Simulation summary

compound & space group & case & theory & remark & result \\
\hline
SiHMe3 adsorbed on hydroxylated monoclinic ZrO2(-111), with 4.5 bridging OH per nm² & - & molecular adsorbate, areal density 0.75 nm⁻² & r²SCAN+rVV10 & - & deformation energy of the surface 0.03 eV; deformation energy of the adsorbate 0.03 eV; interaction energy of the deformed adsorbate and surface -0.76 eV; nonlocal dispersion term of the adsorption energy -0.36 eV \\
clean (110) facet of W & - & reaction HfI4 → HfI3* + I* at a full inhibitor layer of acetylacetone (enol) (bound by Hacac → C5H7O2* + ½ H2; 2.7 per nm²), less one molecule per cell,, 1.48 nm² supercell & r²SCAN+rVV10 & - & Bader charge of the reacting Hf atom at the transition state 1.96 e; Bader charge of the reacting I atom at the transition state -0.37 e \\
the bcc Mo(110) / C54 TiSi2(001) junction & - & listed from the bottom up, matched at 11:4 surface cells, strained by up to 2%, each crystal's close-packed rows turned from the last one's by 12°, with a the shortest axis and c the longest & r2SCAN & an idealized interface & net Bader charge per area of the lower Mo 0.2 e/nm²; net Bader charge per area of the upper TiSi2 -0.2 e/nm² \\
rutile-structured TiO$_{2}$ with 1 magnesium substituted for titanium and 1 missing oxygen atom per 8 formula units & - & (101) film strained to lattice-match MoO$_{2}$, minimum-energy configuration among those sampled, P1 space group, ideal rutile coordinate system & PBEsol on r²SCAN+rVV10 geometries & not checked against measurements; for one orientation of the dopants & mean Born effective charge of O along a -2.50 e; mean Born effective charge of O along b -2.57 e; mean Born effective charge of O along c -3.10 e \\
Si & - & vanadium interstitial defect, charge +1, spin 2, about D2d symmetry, nucleus: Si with 4 Si at 2.35 to 2.41 Å and 1 V at 2.74 Å, 2.74 Å from the atom with the most spin, mean of 4 alike & r²SCAN on HSE06 geometries & the ground state is unsure; the isotropic part lacks core polarization & isotropic ²⁹Si hyperfine coupling a 4.00 MHz; axial ²⁹Si hyperfine coupling b (A∥ = a + 2b) -2.39 MHz \\
gaseous BMeCl & - & name: chloro(methyl)boron & binary-encounter-Bethe (BEB) theory on Hartree-Fock orbitals with an ωB97M-V threshold & not checked against measurements & total electron-impact ionization cross section at 8 eV 0.0121 Å²; total electron-impact ionization cross section at 10 eV 0.277 Å²; total electron-impact ionization cross section at 12 eV 0.519 Å²; total electron-impact ionization cross section at 15 eV 1.15 Å²; total electron-impact ionization cross section at 20 eV 3.00 Å²; total electron-impact ionization cross section at 30 eV 5.60 Å² \\
gaseous TiCl4 & - & 10 Pa partial pressure, N$_{2}$ buffer gas at 100 Pa & unimolecular rate theory on ωB97M-V//PBE0-D3(BJ) & this method missed its lab check on main-group rates & log10 of an upper bound on the total one-step unimolecular decomposition rate in s⁻¹ (100 °C) -32.0; log10 of an upper bound on the total one-step unimolecular decomposition rate in s⁻¹ (200 °C) -22.1; log10 of an upper bound on the total one-step unimolecular decomposition rate in s⁻¹ (300 °C) -15.8; log10 of an upper bound on the total one-step unimolecular decomposition rate in s⁻¹ (400 °C) -11.4 \\
SiCl$_{4}$ on non-crystalline HfO$_{2}$ with 6.7 F per nm² & - & coverage 0.84 per nm², reacted: split into SiCl3 (on O) and Cl (on Hf), 1 Si-Cl bond opened & r²SCAN+rVV10 & not checked against measurements; one small patch, and a learned potential made the glass; the surface is metastable, as it has a lower form; other products may be lower & reactive adsorption energy from the gas (negative if exothermic) -1.38 eV \\
reaction Ru(chd)(CO)3* → Ru(cyclo[CH2CHCHCHCHCH])(CO)3* + H* on Ru(0001) precovered with 10.1 H per nm² & - & 1.59 nm² cell, chd: 1,3-cyclohexadiene & harmonic transition-state theory on r²SCAN+rVV10//rev-vdW-DF2 & the same calculation in rev-vdW-DF2 missed its lab check on clean surfaces' barriers; the search may have missed a lower arrangement of the layer; may be too fast, as any rise to the separated fragments isn't counted & log10 of the forward rate constant in s⁻¹ (200 °C) 6.5; log10 of the forward rate constant in s⁻¹ (300 °C) 7.8; log10 of the forward rate constant in s⁻¹ (400 °C) 8.8; log10 of the reaction probability per collision from the gas (300 °C, if the layer doesn't block it) 0.0 \\
ferroelectric Pca2_1 Hf$_{0.5}$Zr$_{0.5}$O$_{2}$(001) film sandwiched between Ti-terminated TiN(111) electrodes under short-circuit conditions & - & single-domain ordered alloy with 8 cation layers, abrupt contacts to rock-salt TiN strained to the film's lattice, zero of polarization at cubic fluorite, polarized toward the top contact, where 1/2 N is added per outermost cation & r²SCAN+rVV10 & not checked against measurements & out-of-plane strain in the film's middle (relative to the bulk at the same in-plane lattice) 0.2 %; mean out-of-plane polar cation-anion offset in the bulk 0.29 Å \\
polar orthorhombic (Pca21) ZrO2 with Al on 3.12% of the cation sites and Ta on 3.12% of the cation sites & - & stress-free, one quasi-random Zr30AlTaO64 cell, uniform polarization reversal with the polar and spacer layers swapping roles & r²SCAN+rVV10 & not checked against measurements; the band's highest image may be no saddle; another path to the same state is lower & switching barrier 79.8 meV per formula unit \\
F⁻-induced cleavage of the Ge–O bond in a GeF$_{3}$-OSiH$_{3}$ cluster representing the oxide of SiGe in water & - & 3 additional explicit water molecules, 1 M etchant, associative mechanism & ωB97M-V/SMD//B3LYP-D4 & this method missed its lab check & electronic energy of the fourth transition state relative to the separated reactants (Ge-O breaks) -127.1 kJ/mol; electronic energy of the product complex relative to the separated reactants -150.7 kJ/mol \\
gas-phase dissociative electron attachment e⁻ + CF3COMe → CF3C(O)CH2 + H⁻ & - & parent molecule: 1,1,1-trifluoroacetone & B2GP-PLYP-D3(BJ)//ωB97X-D3(BJ) & not checked against measurements & thermochemical threshold energy at 0 K 3.54 eV \\
isolated system of one neutral chlorine atom and one neutral copper atom & - & lowest electronic state located, positive if the negative end points away from Cu & scalar-relativistic r²SCAN & - & dipole moment (0.5 Å apart) -1.28 D; dipole moment (0.6 Å apart) -1.74 D; dipole moment (0.7 Å apart) -1.07 D; dipole moment (0.8 Å apart) 0.01 D; dipole moment (0.9 Å apart) 0.93 D; dipole moment (1 Å apart) 1.63 D \\
GaAs & - & Cl$_{As}$ & HSE06 & - & distance from the Cl atom to its nearest neighbour, Ga (charge 0) 2.43 Å; displacement of the Cl atom from the lattice site (charge 0) 0.87 Å \\
Al$_{3}$Ti & #139 & randomly distributed Al vacancies, DO22 structure, 12.0 defects/100 lattice sites = 16% of Al positions & r²SCAN on PBEsol geometries & the lattice partly rebuilt itself on relaxing; a cell changed shape, which a film might not allow; not fully relaxed & density of states at the Fermi level 0.60 states/(eV atom) \\
amorphous InGaZnO$_{4}$ & - & O atom (bonded to 2 Ga and 1 Zn; 3.61 Å from the defect) at interstitial H (charge -1; as a hydroxyl; nearest metals Ga at 2.2 Å, Ga at 2.5 Å, Ga at 2.7 Å, Zn at 2.8 Å and In at 3.0 Å) & HSE06 on r²SCAN geometries & such values missed their lab check; a learned potential made the glass; metals trap two of the electrons, and in HSE06 such forms are almost never as stable as charge +1; includes a lasting rearrangement of the glass; the sign means little, as η is near 1 & quadrupole coupling C_Q of ¹⁷O 4.12 MHz \\
Pca2₁ HfO$_{2}$ with Y on 6.25% and Nb on 6.25% of the cation sites & - & zero external stress, one special quasi-random Hf$_{28}$Y$_{2}$Nb$_{2}$O$_{64}$ cell, domain-wall-free switching with interchange of the spacer and polar layers & r²SCAN+rVV10 & another path to the same state is lower & volume per cation site (at the transition state) 35.47 Å³; theoretical band gap (at the transition state) 3.97 eV \\
clean TiN(100) & - & O atom (bonded to C and Al, and to Ti of the surface) of intact adsorbed AlMe2(OiPr), adsorbed at an areal density of 0.86/nm² & r²SCAN ΔSCF on r²SCAN+rVV10 geometries & not checked against measurements & initial-state part of the O 1s shift (relative to O bonded to C and Al in gaseous AlMe2(OiPr), after adding the adsorbate-free surface's work function) 0.35 eV \\
gaseous SiH3OCH(CH3)2 & - & - & PBE0-D3(BJ) & - & longest Si-H distance 1.49 Å \\
decomposition of chemisorbed or physisorbed AlClI to surface-bound AlCl and I on Al/Sc-terminated Al$_{3}$Sc(111) & - & - & harmonic transition-state theory on optB88-vdW//rev-vdW-DF2 & the same calculation in rev-vdW-DF2 missed its lab check on barriers & log10 of the forward rate constant in s⁻¹ (200 °C) 12.0; log10 of the forward rate constant in s⁻¹ (300 °C) 12.1; log10 of the forward rate constant in s⁻¹ (400 °C) 12.2; log10 of the backward rate constant in s⁻¹ (300 °C, per site at unit coverages) 10.3 \\
the Ru vacancy on Ru/Si-terminated CsCl-type RuSi(211) & - & ideal cut & r2SCAN & not checked against measurements; a lower path may exist; may include the magnetism of the slab's underside; uses lower magnetic states in which it wasn't relaxed; this ideal face wouldn't be stable in equilibrium & magnitude of the saddle's imaginary frequency (across [01-1]) 2.5 THz \\
CoSi2 & Fm-3m & B on Co's site & RPBE & not checked against measurements & formation energy relative to that of B's most stable site (extreme Co-rich limit, where a native defect costs no energy) 0.00 eV; formation energy relative to that of B's most stable site (extreme Si-rich limit, where a native defect costs no energy) 0.00 eV; formation energy relative to that of B's most stable site (chemical potentials midway between their two extremes) 0.00 eV \\
gaseous Al(CF3)Cl2 & - & name: dichloro(trifluoromethyl)aluminium & B2GP-PLYP-D3(BJ)//ωB97X-D3(BJ) & not checked against measurements & vertical electron affinity 0.12 eV; adiabatic electron affinity 1.62 eV; anion vertical detachment energy 2.81 eV \\
a-Al$_{2}$SiO$_{5}$ & - & reaction Si-O + HF → Si-F + H-O of one molecule with one Si-O bond, at one 1.64 Å bond picked as typical, with the attacked Si bonded to 4 O, and the leaving O to 1 Si and 1 Al at an angle of 129° to the bond, before the molecule comes & r²SCAN+rVV10 & a learned potential made the glass & Bader charge of the attacked Si 3.25 e; Bader charge of the leaving O -1.64 e \\
gas-phase ion-pair formation e⁻ + Ta(O)Me3 → TaMe3⁺ + O⁻ + e⁻ & - & - & CCSD(T)//ωB97X-D3(BJ) & not checked against measurements & thermochemical threshold energy at 0 K 13.61 eV \\
2×1-reconstructed Ge(001), otherwise Cl-terminated & - & reaction AsH3(g) → AsH2* + H* (dissociative adsorption) at the two atoms of one dimer (bare Ge and bare Ge), 2.56 nm² surface cell & HSE06-D3(BJ)//r²SCAN+rVV10 & not checked against measurements & adsorption energy before reaction (negative if bound) -1.43 eV; reaction energy (from the separated reactants to the product) -2.06 eV \\
zincblende BN & - & V$_{N}$, charge 0, spin 1/2, about D2d symmetry, nucleus: B with 3 N at 1.53 to 1.60 Å, with the most spin, mean of 4 alike & DD-PBE0 on HSE06 geometries & - & isotropic ¹¹B hyperfine coupling a 114 MHz; axial ¹¹B hyperfine coupling b (A∥ = a + 2b) 13.5 MHz; net spin on the atom (in its Voronoi cell) 0.189 electrons \\
MgO & - & Mn$_{Mg}$, charge state 0, 5 unpaired spins, defect concentration 1e20 cm⁻³ & HSE06 (partly with r²SCAN force constants) + T-matrix and Boltzmann transport & the same calculation in r2SCAN missed its lab check; leaves out scattering by the defect's spin or reorientation & mean phonon-defect scattering rate (2 THz) 0.18 ns⁻¹; mean phonon-defect scattering rate (3 THz) 1.2 ns⁻¹; mean phonon-defect scattering rate (4 THz) 6.5 ns⁻¹; mean phonon-defect scattering rate (6 THz) 160 ns⁻¹; mean phonon-defect scattering rate (8 THz) 41 ns⁻¹; mean phonon-defect scattering rate (12 THz) 63 ns⁻¹ \\
clean (110) facet of Mo & - & reaction Si(nPr)(OMe)3 → Si(nPr)(OMe)2* + OMe* (Si(nPr)(OMe)3 = trimethoxy(propyl)silane), 1.12 nm² supercell & RPBE//r²SCAN+rVV10 & r2SCAN+rVV10 missed its lab check on barriers; a lower path may exist & transition-state energy (relative to the separated reactants) 0.34 eV; largest barrier from a minimum on the path itself 0.02 eV \\
aqueous cleavage of the Si-O bond of Si(OH)3-OSO2OH (a cluster model of SiO2 in sulfuric acid) by water (helped by H3PO4) & - & 3 additional explicit water molecules, 1 M etchant, associative mechanism & ωB97M-V/SMD//B3LYP-D4 & this method missed its lab check & gas-phase electronic part of the Gibbs energy barrier at 25 °C 38.6 kJ/mol; continuum solvation part of the Gibbs energy barrier at 25 °C -5.7 kJ/mol; zero-point part of the Gibbs energy barrier at 25 °C 3.5 kJ/mol; thermal enthalpy part of the Gibbs energy barrier at 25 °C -3.1 kJ/mol; entropic (-TΔS) part of the Gibbs energy barrier at 25 °C 5.8 kJ/mol \\
reaction [In(HSO$_{4}$)(H$_{2}$O)$_{5}$]²⁺ ⇌ [In(SO$_{4}$)(H$_{2}$O)$_{5}$]⁺ + H⁺ in aqueous solution & - & ligand, in any protonation state: sulfate & r²SCAN-D4/SMD//B3LYP-D4 with 12 explicit outer waters & the same calculation in ωB97M-V/SMD missed its lab check; the method's mean absolute error on like measurements is 2.6 log units & pKa at 25 °C -5.2 \\